Formula & System & Functional & Remark & Result \\
\hline
HCOOH* → CHOH* + O* on Ru(0001) precovered with 9.8 CO/nm² & 1.02 nm² of surface per periodic cell & RPBE//rev-vdW-DF2 & any barrier to entering the layer is left out & energy of the activated complex relative to the reactant in the gas phase 1.79 eV \\
elementary step MoO$_2$Br$_2$* → MoO$_2$Br* + Br* on O-covered Mo(110) with 6.2 preadsorbed O atoms per nm² & 1.12 nm² of surface per periodic cell & optB88-vdW//rev-vdW-DF2 & the same calculation in rev-vdW-DF2 missed its lab check on clean surfaces' barriers; the layer rearranges into a higher form than its reference, and a lower one may exist & energy of the activated complex relative to the reactant in the gas phase -3.71 eV; transition-state destabilization relative to the clean surface, both energies referenced to the gas (positive = less stable) 1.41 eV \\